First-principles data

the third intermediate in the aqueous cleavage of the Si-N bond of Si(NH2)2-NH in the ring Si(NH2)2NH(SiH2NH)2 (a cluster model of silicon nitride) by HF (3 further explicit waters, etchant at 1 mol/L, associative path; at this point: adduct) was studied in B3LYP-D4/C-PCM, where its distance between the central Si and the leaving N equals 1.749 angstrom, its Si–F distance to the incoming group equals 1.719 angstrom and its angle subtended at the central atom by the added group and the leaving group equals 92 degrees.

the first intermediate in the aqueous cleavage of the Si-N bond of Si(OH)3-NHSiH3 (a cluster model of silicon nitride) by water (helped by NH4⁺) (3 further explicit waters, etchant at 1 mol/L, associative path; at this point: adduct) was studied in B3LYP-D4/C-PCM, where its distance between the central Si and the leaving N equals 1.946 angstrom.

Within B3LYP-D4/C-PCM, the first transition state in the aqueous cleavage of the Si-N bond of Si(OSiH3)2(NH2)-NHSiH3 (a cluster model of silicon oxynitride) by HF (3 further explicit waters, etchant at 1 mol/L, associative path; at this point: Si-F forms) is found to have a distance between the central Si and the leaving N of 1.687 angstrom, a magnitude of the unstable-mode frequency of 71 cm^-1, a forming Si–F bond distance of 2.548 angstrom and an angle between the forming bond and the leaving-group bond of 77 degrees.

Within B3LYP-D4/C-PCM, the second transition state in the aqueous cleavage of the Si-N bond of Si(NHSiH3)2(OH)-NHSiH3 (a cluster model of silicon nitride) by HF with H3O⁺ (3 further explicit waters, etchant at 1 mol/L, its parts already together, associative path; at this point: H transfer) is found to have a distance between the central Si and the leaving N of 1.978 angstrom and a magnitude of the unstable-mode frequency of 898 cm^-1.

the third intermediate in the aqueous cleavage of the Si-N bond of Si(NH2)3-NHSiF3 (a cluster model of silicon nitride) by HF (3 further explicit waters, etchant at 1 mol/L, associative path; at this point: adduct) was studied in B3LYP-D4/C-PCM, where its distance between the central Si and the leaving N equals 1.835 angstrom.

the fourth transition state in the aqueous cleavage of the Si-N bond of Si(NH2)(OH)2-NH2 (a cluster model of silicon nitride) by acid hydrolysis with H3O⁺ (3 further explicit waters, etchant at 1 mol/L, associative path; at this point: Si-N breaks) was studied in B3LYP-D4/C-PCM, where its distance between the central Si and the leaving N equals 2.828 angstrom and its magnitude of the unstable-mode frequency equals 124 cm^-1.

Within B3LYP-D4/C-PCM, the fourth transition state in the aqueous cleavage of the Si-N bond of Si(NH2)2(OH)-NHSiH3 (a cluster model of silicon nitride) by H2O2 (keeping its O-O bond) (3 further explicit waters, etchant at 1 mol/L, associative path; at this point: Si-N breaks) is found to have a distance between the central Si and the leaving N of 2.462 angstrom and a magnitude of the unstable-mode frequency of 162 cm^-1.

Within B3LYP-D4/C-PCM, the intermediate in the aqueous cleavage of the Si-N bond of Si(NHSiH3)2(OH)-NHSiH3 (a cluster model of silicon nitride) by HF with acetic acid (3 further explicit waters, etchant at 1 mol/L, its parts already together, associative path; at this point: adduct) is found to have a distance between the central Si and the leaving N of 2.088 angstrom, a Si–F distance to the incoming group of 1.718 angstrom and an angle subtended at the central atom by the added group and the leaving group of 179 degrees.